{"formula": "B1 magnesium selenide", "xc": "GGA-PBEsol", "calculated band gap [eV]": 1.76, "expt.": "MgSe (zinc blende, F-43m): band gap = 4.05 eV (300 K)"}
{"formula": "orthorhombic Ta₂TiCN₂", "sg": "Amm2", "xc": "PET-MAD-S 1.6 (machine-learned potential)", "bulk modulus [GPa]": 272}
{"formula": "cubic Mn₃Ga", "sg": "Pm3̄n", "xc": "revPBE", "net moment [μB/atom]": 0.63, "expt.": "Mn3Ga (D022, I4/mmm): saturation moment per atom = 0.26 μB"}
{"formula": "monoclinic ordered Sn₀.₇₅Ge₀.₂₅O₂", "sg": "C2/m", "case": "+3% equibiaxial strain in (001)", "xc": "CHGNet 0.3.0+D3(BJ) (machine-learned potential)", "volume [Å³/atom]": 11.8}
{"formula": "Ga3AsSb2", "sg": "Imm2", "case": "+0.5% uniaxial strain along [010]", "xc": "GGA-PBE", "lattice constant a [Å]": 4.294, "lattice constant b [Å]": 12.93, "lattice constant c [Å]": 6.038, "density [g/cm³]": 5.228, "mean distance to the nearest neighbour [Å]": 2.566, "shortest distance from Ga to its first shell of neighbours [Å]": 2.502}
{"formula": "tetragonal ZrSnS₄", "sg": "I4̄", "xc": "GGA-PBEsol", "calculated smallest direct gap [eV]": 1.497}
{"formula": "GaB5N3P3", "sg": "Amm2", "xc": "r2SCAN+rVV10", "hole mass (harmonic mean over directions) [m_e]": 0.229}
{"formula": "Mo2SSeTe2", "sg": "P3m1", "xc": "DFT-LDA", "volume [Å³/atom]": 20.7}
{"formula": "orthorhombic ordered Cu₃Sn₀.₅Ge₀.₅", "sg": "Pmm2", "xc": "PET-OMAD-S (machine-learned potential)", "energy of formation [eV/atom]": -0.02}
{"formula": "PbHg4S5", "sg": "Imm2", "case": "+2% biaxial strain in the (100) plane", "xc": "DFT-LDA", "hole mass (harmonic mean over directions) [m_e]": 2.047}
{"formula": "cubic nickel germanide", "sg": "F4̄3m", "xc": "r2SCAN meta-GGA", "remark": "doubtful: it includes the strain energy of another functional's geometry", "energy of formation [eV/atom]": 0.33}
{"formula": "trigonal Sc₂AlN₃", "sg": "P3̄m1", "xc": "PET-OMAD-S (machine-learned potential)", "volume [Å³/atom]": 10.2}
{"formula": "tetragonal Nb₂CN", "sg": "P4/mmm", "xc": "DFT-LDA", "density of states within about 0.2 eV of the Fermi level [states/eV per atom]": 0.427, "mean Fermi velocity [10⁵ m/s]": 7.951}
{"formula": "HfZr2C2N", "sg": "P3m1", "xc": "PET-OMAD-S (machine-learned potential)", "energy of formation [eV/atom]": -1.35}
{"formula": "monoclinic ordered Ta₀.₅Nb₀.₅W", "sg": "P2/m", "xc": "MACE-MPA-0 (machine-learned potential)", "bulk modulus [GPa]": 288}
{"formula": "orthorhombic ordered TaSi₀.₅Ge₀.₅", "sg": "Pmmm", "xc": "PET-OMAD-S (machine-learned potential)", "shear modulus (Hill average) [GPa]": 60.47, "Young's modulus (Hill average) [GPa]": 162.7}